crystal & symmetry & case & functional & remark & result \\
\hline
bare Co(0001) slab & - & reaction SiMe2(NMe2)2 → C6H17N2Si* + H* (by C-H scission; SiMe2(NMe2)2 = bis(dimethylamino)dimethylsilane), surface cell area 0.84 nm², p = 10 Pa & transition-state theory on optB88-vdW//r2SCAN+rVV10 & r2SCAN+rVV10 missed its lab check on sticking probabilities; assumes that the H is carried off; crowded by its periodic images & log10 of the net rate per site in s⁻¹, ignoring competing reactions (150 °C) 3.4; log10 of the net rate per site in s⁻¹, ignoring competing reactions (250 °C) 2.0; log10 of the net rate per site in s⁻¹, ignoring competing reactions (350 °C) 1.1; log10 of the net rate per site in s⁻¹, ignoring competing reactions (450 °C) 0.4 \\
gaseous Al(Me-amd)⁻ & - & doublet, anion of: (N,N'-dimethylacetamidinato)aluminium & ωB97X-D3(BJ) & the ion is at best metastable & Al-N distance (center to ligand) 1.918 Å; N-Al-N angle 70 degrees \\
aqueous reaction between HF and Si(OH)$_3$-C(SiH$_3$)$_3$ (a cluster analogue of SiC or SiCO) that breaks the Si–C linkage & - & 3 extra explicit H2O, [etchant] = 1 M, associative pathway & LC-ωPBE-D3(BJ)/SMD//B3LYP-D4 & this method missed its lab check; the change with temperature is unreliable; rough, as its top isn't a saddle & log10 of the Eyring rate per bond in s⁻¹ (80 °C, 1 mol/L of etchant) -6.7 \\
a free-standing (100) film of 8 cation layers cut from tetragonal (P42/nmc) ZrO2 & - & indexed on a 3.6 × 3.6 × 5.2 Å cell, with 3 NH3 taken up on each face per 37 Å² cell & PBEsol on r2SCAN+rVV10 geometries & not checked against measurements; rough, as the bare film leaves this phase & energy change from the bare film (per NH3 taken up, negative if favorable) -0.729 eV \\
e + SnCl$_4$(THF) → SnCl$_3$(THF)⁻ + Cl (gas-phase dissociative attachment, anion as a weakly bound complex of fragments) & - & thf: tetrahydrofuran & r2SCAN-D4//ωB97X-D3(BJ) & not checked against measurements & thermochemical threshold energy at 0 K -0.29 eV \\
Mg-Zr co-doped wurtzite GaN with 8.33% Mg and 8.33% Zr on the cation sites & - & cell relaxed to zero stress, single Ga$_{40}$Mg$_4$Zr$_4$N$_{48}$ SQS, all units switched together via the layered hexagonal phase & r²SCAN & the same calculation in r2SCAN+rVV10 missed its lab check; real films switch at far lower fields & intrinsic coercive field from the path's steepest slope (forward) 31.2 MV/cm; intrinsic coercive field from the path's steepest slope (backward) 29.5 MV/cm \\
surface reaction Al(CH$_3$)$_3$Br_ads → Al(CH$_3$)$_2$Br_ads + CH$_3$_ads over Mo(110) & - & - & harmonic transition-state theory on optB88-vdW//rev-vdW-DF2 & the same calculation in rev-vdW-DF2 missed its lab check on barriers; an adsorbate has partly split; a pose with a barely broken bond is lower; the path may rise further; only an estimate, as no saddle converged; a reactant or product has no intact minimum; further bonds break past the saddle & log10 of the forward rate constant in s⁻¹ (200 °C) 10.1; log10 of the forward rate constant in s⁻¹ (300 °C) 10.4; log10 of the forward rate constant in s⁻¹ (400 °C) 10.6 \\
Sr7Au3 & P63mc & r2SCAN structure & HSE06 + Boltzmann transport with a constant relaxation time & the same calculation in r2SCAN missed its lab check on Hall coefficients for a constant mean free path & ordinary weak-field Hall coefficient at 295 K (negative if electron-like) (field along a) -3.24 ×10⁻¹⁰ m³/C; ordinary weak-field Hall coefficient at 295 K (negative if electron-like) (field along c) 16.5 ×10⁻¹⁰ m³/C; ordinary weak-field Hall coefficient at 295 K (negative if electron-like) (averaged over directions) 3.34 ×10⁻¹⁰ m³/C \\